Calculated properties

## Ta₂Co₂LaSr₃O₁₂ (No. 6)
r2SCAN+U results
average Sr Bader charge: 1.63 e
average La Bader charge: 2.17 e
average Co Bader charge: 1.59 e
average Ta Bader charge: 2.95 e
average O Bader charge: -1.34 e

## LaYAs₂O₈ (No. 82)
r2SCAN results
average La Bader charge: 2.28 e
average Y Bader charge: 2.36 e
average As Bader charge: 2.86 e
average O Bader charge: -1.29 e

## Ga₂Pd₉V (No. 123)
r2SCAN results
average V Bader charge: 1.31 e
average Pd Bader charge: -0.29 e
average Ga Bader charge: 0.67 e

## TiSr₂GeO₆ (No. 225)
r2SCAN results
average Sr Bader charge: 1.62 e
average Ti Bader charge: 2.33 e
average Ge Bader charge: 2.56 e
average O Bader charge: -1.36 e

## HgMgS₂ (No. 26)
r2SCAN results
average Mg Bader charge: 1.68 e
average Hg Bader charge: 0.60 e
average S Bader charge: -1.14 e

## LiAgH2F8 (P-1)
r2SCAN+rVV10 results
average Li Bader charge: 0.92 e
average Ag Bader charge: 2.01 e
average H Bader charge: 0.75 e
average F Bader charge: -0.55 e

## Ni₁₂Dy₂As₇ (No. 174)
r2SCAN results
average Dy Bader charge: 1.62 e
average Ni Bader charge: 0.04 e
average As Bader charge: -0.53 e

## LaTcO4Cl (C2/m)
r2SCAN results
average La Bader charge: 2.25 e
average Tc Bader charge: 2.44 e
average O Bader charge: -0.99 e
average Cl Bader charge: -0.73 e

## Be₂NpSi₂ (No. 129)
r2SCAN results
average Np Bader charge: 1.30 e
average Be Bader charge: 1.39 e
average Si Bader charge: -2.04 e

## Sn₃CaS₄ (No. 65)
r2SCAN results
average Ca Bader charge: 1.52 e
average Sn Bader charge: 1.06 e
average S Bader charge: -1.18 e

## Y5ScRu6 (Immm)
r2SCAN results
average Y Bader charge: 1.49 e
average Sc Bader charge: 1.51 e
average Ru Bader charge: -1.49 e

## Pt₈Fe₂V (No. 12)
r2SCAN results
average V Bader charge: 1.42 e
average Fe Bader charge: 0.94 e
average Pt Bader charge: -0.41 e

## CuDy₂Ge₄O₁₂ (No. 2)
r2SCAN+U results
average Dy Bader charge: 2.27 e
average Cu Bader charge: 1.29 e
average Ge Bader charge: 2.49 e
average O Bader charge: -1.32 e

## SnIr₆Mg₅ (No. 65)
r2SCAN results
average Mg Bader charge: 1.62 e
average Ir Bader charge: -1.51 e
average Sn Bader charge: 0.93 e

## C₁₁H₉N₅S (No. 2)
r2SCAN+rVV10 results
average C Bader charge: 0.30 e
average H Bader charge: 0.14 e
average N Bader charge: -0.92 e
average S Bader charge: 0.03 e

## PdFr₂C₂ (No. 164)
r2SCAN results
average Fr Bader charge: 0.76 e
average Pd Bader charge: -0.26 e
average C Bader charge: -0.63 e

## Ga₂TeS₂ (No. 9)
r2SCAN+rVV10 results
average Ga Bader charge: 1.10 e
average Te Bader charge: -0.42 e
average S Bader charge: -0.88 e

## RuLa₂LiO₆ (No. 14)
r2SCAN results
average Li Bader charge: 0.90 e
average La Bader charge: 2.17 e
average Ru Bader charge: 2.06 e
average O Bader charge: -1.22 e

## ZrScP (No. 62)
r2SCAN results
average Sc Bader charge: 1.24 e
average Zr Bader charge: 0.89 e
average P Bader charge: -2.13 e

## AlCo₂La₆ (No. 71)
r2SCAN results
average La Bader charge: 0.72 e
average Co Bader charge: -1.53 e
average Al Bader charge: -1.24 e

## Sr6Ir5O15 (R32)
r2SCAN results
average Sr Bader charge: 1.64 e
average Ir Bader charge: 1.44 e
average O Bader charge: -1.14 e

## Ni₂MoWP₄ (No. 187)
r2SCAN results
average W Bader charge: 1.05 e
average Mo Bader charge: 0.91 e
average Ni Bader charge: 0.21 e
average P Bader charge: -0.59 e

## SnInP₁₄ (No. 62)
r2SCAN results
average In Bader charge: 0.89 e
average Sn Bader charge: 0.81 e
average P Bader charge: -0.12 e

## HfTiAs (P4/nmm)
r2SCAN results
average Hf Bader charge: 1.22 e
average Ti Bader charge: 0.74 e
average As Bader charge: -1.96 e